tetragonal Ge₂Sn in I4₁/amd | PBEsol (remark: metallic, and in good metals electrons carry most of the heat; the lattice part leaves out scattering by electrons, so may be too high) | lowest zone-centre optic mode frequency (negative when imaginary): 51.87 cm^-1 | lattice thermal conductivity (κxx + κyy + κzz)/3 at 300 K: 22.20 W m-1 K-1 | in-plane (⊥ c) lattice thermal conductivity at 300 K: 23.61 W m-1 K-1 | directionally averaged lattice thermal conductivity at 300 K without isotope scattering: 23.87 W m-1 K-1
monoclinic ordered Sn₀.₁Ge₀.₉ in Cm | PBEsol | heat of formation: 0.02 eV per atom
cubic InIrMgZr in F4̄3m, uniaxial strain ∥ [110]: -1.5% | PBEsol | lowest zone-centre optic mode frequency (negative when imaginary): 128.9 cm^-1
orthorhombic pentacopper silicide in Cmmm | r²SCAN+D3(BJ)-ATM | electronic DOS in a window of about ±0.2 eV centered on the Fermi energy: 0.296 states/eV per atom
orthorhombic InN₂Y in Pmn2₁ | PET-MAD-S 1.6 (machine-learned potential) | isotropic shear modulus μ (Hill approximation): 37.63 GPa | polycrystalline Young's modulus (Hill): 102.3 GPa | VRH Poisson's ratio: 0.359 | vL (polycrystal): 5.493 km s⁻¹ | shear sound speed (polycrystalline): 2.576 km s⁻¹ | θD from the mean sound velocity: 336.0 K
tetragonal As₂Mn₂Sr in I4/mmm, pressure: 0.5 GPa | HSE06 | computed bandgap energy: 0.99 eV
orthorhombic Cu₂S₂Se₂SiZn in Fmm2, pressure: 6 GPa | HSE06 | computed direct gap Eg,dir: 2.252 eV
cubic magnesium telluride in Fm3̄m | PBEsol | lattice thermal conductivity (κxx + κyy + κzz)/3 at 300 K: 5.643 W m-1 K-1 | directionally averaged lattice thermal conductivity at 300 K without isotope scattering: 5.763 W m-1 K-1
rhombohedral B₂KNbO₆ in R3̄ | DD-r²SCANH | computed bandgap energy: 5.83 eV
tetragonal AuGaLaZn₂ in I4̄m2 | PBEsol | electronic DOS in a window of about ±0.2 eV centered on the Fermi energy: 0.716 states/eV per atom
Ca2MoO5 in C2 | HSEsol | K0: 84 GPa
trigonal Hf₂PtSe₈Sn in P3m1, in the Hf₂SnPtS₈ lattice | optB86b-vdW | electronic DOS in a window of about ±0.4 eV centered on the Fermi energy: 0.169 states/eV per atom
tetragonal AlInN₄Sc₂ in P4mm | PET-MAD-S 1.6 (machine-learned potential) | lowest zone-centre optic mode frequency (negative when imaginary): -181.2 cm^-1
tetragonal CoGe₂IrLa in I4̄m2 | r²SCAN | electronic DOS in a window of about ±0.2 eV centered on the Fermi energy: 0.428 states/eV per atom | Drude ħω_p (rms average over x, y and z): 3.876 eV | unscreened plasma energy in the basal plane: 2.888 eV | c-axis unscreened plasma energy: 5.328 eV | bulk resistivity × MFP, directional mean: 18.21 10⁻¹⁶ Ω m² | ρλ perpendicular to the c-axis: 30.39 10⁻¹⁶ Ω m²
rhombohedral Al₄P₄SZn in R3m | r²SCAN+SOC | computed direct gap Eg,dir: 2.705 eV
orthorhombic O₈PtSn₃ in Immm | MVS | computed bandgap energy: 1.40 eV
chalcopyrite zinc silicon arsenide in I4̄2d, pressure: 0.5 GPa | PBEsol (remark: without LO-TO splitting) | highest-frequency Γ mode without LO–TO splitting: 392 cm^-1
cubic BrCs₃O₄S in P4̄3m | PBEsol | lowest zone-centre optic mode frequency (negative when imaginary): -45.43 cm^-1 | ⟨ε∞⟩: 2.403 | static refractive index n(0) averaged over directions: 1.550 | birefringence n∥ − n⊥ relative to the optic axis: 0.000
cubic AgCl₆Fr₂Mo in Fm3̄m | HSE06 | magnetic moment: 0.30 μB per atom
CoSb2-type iridium pernitride, uniaxial strain ∥ [100]: +0.75% | HSE06 | lowest zone-centre optic mode frequency (negative when imaginary): 182.6 cm^-1
tetragonal CuGaTe₄Zn₂ in I4̄2m, +1.6% equibiaxial strain in (100) | Hartree-Fock | cell volume per atom: 32.3 Å^3/atom
Be2Zn2S3Se in Pm | HISS+SOC | computed bandgap energy: 4.06 eV
HfAuCu in P4/nmm, on the lattice of HfPdCu | r²SCAN | electronic DOS in a window of about ±0.2 eV centered on the Fermi energy: 0.432 states/eV per atom | Drude ħω_p (rms average over x, y and z): 3.021 eV | unscreened plasma energy in the basal plane: 3.386 eV | c-axis unscreened plasma energy: 2.107 eV | bulk resistivity × MFP, directional mean: 22.73 10⁻¹⁶ Ω m² | ρλ perpendicular to the c-axis: 18.29 10⁻¹⁶ Ω m²
trigonal AsGa₆N₂P₃ in P3m1 | PBEsol | heat of formation: -0.20 eV per atom